Calculated properties

Within r2SCAN+rVV10, the reaction O-SiHCl2* + OH → O-SiHCl(OH)* + Cl (ligand's substitution by a radical; following O-H* + SiHCl3 → O-SiHCl2* + HCl; the grafted Si is bonded to one O of the surface) on alpha-cristobalite SiO2 (101) surface, single silanol coverage 4.9 /nm² (periodic surface cell, 1.63 nm²) (remark: not checked against measurements; an electron probably moves on adsorption; the surface has already gained unpaired spins) is found to have an adsorption energy before reaction, E(adsorbed) − E(separated) of -1.27 eV.
The reaction Ge-H* + SiH2(NEt2)2 → Ge-NEt2* + SiH3(NEt2) (ligand's swap with surface hydrogen) on Ge(100)-(2×1), with one H on each dimer atom (1.28 nm² cell) was studied in rev-vdW-DF2//r2SCAN+rVV10 (remark: not checked against measurements), where its adsorption energy before reaction, E(adsorbed) − E(separated) equals -0.58 eV, its reaction energy after desorption of the gaseous product, relative to the separated reactants equals 0.51 eV, its reaction energy excluding product desorption (separated reactants to adsorbed products) equals 0.04 eV and its E_des (product) equals 0.47 eV.
Within HSE06-D3(BJ)//r2SCAN+rVV10, the reaction In(CH3)3(g) → In(CH3)2* + CH3* (dissociative adsorption) at the two atoms of one dimer (bare As and bare As) on bare c(4×4)β-reconstructed GaAs(001) surface (central dimer of the block, 1.28 nm² surface cell) (remark: not checked against measurements) is found to have an adsorption energy before reaction, E(adsorbed) − E(separated) of -0.78 eV and an energy of the product relative to the separated reactants of -1.70 eV.
Within rev-vdW-DF2//r2SCAN+rVV10, the reaction O-H* + ZrCl4 → O-ZrCl3* + HCl (first ligand exchange) on amorphous InGaZnO4 with 6.9 OH per nm² (1.16 nm² cell) (remark: not checked against measurements; includes a rearrangement of the surface; one patch of a glass that a learned potential made; other bonds change too) is found to have an E(pre-reaction complex) − E(surface) − E(gas-phase reactant) of -2.60 eV.
Within RPBE//r2SCAN+rVV10, the reaction N-H* + FeCp2 → N-Fe(C5H5)* + CpH (first ligand exchange) on (0001) surface of β-Si3N4 covered by 6.0 NH2 and 6.0 NH per nm² (periodic surface cell, 1.50 nm²) (remark: not checked against measurements) is found to have an adsorption energy before reaction, E(adsorbed) − E(separated) of 0.24 eV, a reaction energy after desorption of the gaseous product, relative to the separated reactants of 2.32 eV, a reaction energy at the most stable site found, from separated reactants to separated products of 2.46 eV, a reaction energy excluding product desorption (separated reactants to adsorbed products) of 2.54 eV and an E_des (product) of -0.21 eV.
Within HSE06-D3(BJ)//r2SCAN+rVV10 with a CCSD(T) cluster correction, the reaction GeH3(g) + H* → GeH4(g) (abstraction by a radical) at a surface Ge atom next to Si on H-passivated Si(001)-2×1 (slab area 2.36 nm² per cell) (remark: not checked against measurements) is found to have an E(pre-reaction complex) − E(surface) − E(gas-phase reactant) of -0.29 eV, a ΔE from infinitely separated reactants to infinitely separated products of -0.55 eV, an energy change on going from infinitely separated reactants to surface-bound products, before any desorb of -0.75 eV and an energy cost of releasing the product molecule from the surface into the gas phase of 0.20 eV.
The reaction Sb(CH3)3(g) → Sb(CH3)2* + CH3* (dissociative adsorption) at the two atoms of one dimer (bare Si and bare Si) on 2×1-reconstructed Si(001) with all other surface sites terminated by H (slab area 2.36 nm² per cell) was studied in RPBE//r2SCAN+rVV10 (remark: not checked against measurements), where its E(pre-reaction complex) − E(surface) − E(gas-phase reactant) equals -0.49 eV and its energy of reaction from isolated reactants to product equals -2.04 eV.
Within rev-vdW-DF2//r2SCAN+rVV10, the reaction O-H* + Ta(NtBu)(NMe2)3 → O-Ta(NtBu)(NMe2)2* + HNMe2 (first ligand exchange) on hydroxylated α-Al2O3(0001), with 15.3 bridging OH per nm² (slab area 1.37 nm² per cell) (remark: not checked against measurements) is found to have an E(pre-reaction complex) − E(surface) − E(gas-phase reactant) of -0.93 eV, a reaction energy from separated reactants to separated products at the most favorable site found of -1.73 eV and an energy change on going from infinitely separated reactants to surface-bound products, before any desorb of -0.28 eV.